Calculated properties

GaAlN2 (gallium aluminum nitride) (P3m1) / DFT-r2SCAN (remark: without LO-TO splitting) / highest zone-center phonon 791 cm⁻¹